## CdZn2AsI3 [Pm]
r2SCAN+rVV10 results
mean Bader charge on cadmium atoms: 0.68 e
mean Bader charge on zinc atoms: 0.69 e
mean Bader charge on arsenic atoms: -0.74 e
mean Bader charge on iodine atoms: -0.44 e